Computed values

| Crystal | Symmetry | Method | Remark | Result |
|---|---|---|---|---|
| NaLiNb2Se4 | P-3m1 | r2SCAN | - | average frequency weighted by the Na partial VDOS 173 cm-1; average frequency weighted by the Li partial VDOS 260 cm-1; average frequency weighted by the Nb partial VDOS 206 cm-1; average frequency weighted by the Se partial VDOS 175 cm-1 |
| SrO3 | Aea2 | r2SCAN | - | C11 74.2 GPa; C12 73.0 GPa; C13 43.9 GPa; C22 111 GPa; C23 57.6 GPa; C33 89.6 GPa |
| NdCuW2O8 | P-1 | r2SCAN | has imaginary modes | most imaginary phonon frequency -53 cm-1; phonon cut-off frequency ν_max 923 cm-1; highest longitudinal-optic mode frequency at the Brillouin zone centre 921 cm-1 |
| Ag2GeSe2S | Cmc21 | HSE06 + spin-orbit coupling | - | carrier concentration n = p in the undoped material at 600 K 8.3e+14 cm⁻³; carrier concentration n = p in the undoped material at 900 K 5.1e+16 cm⁻³ |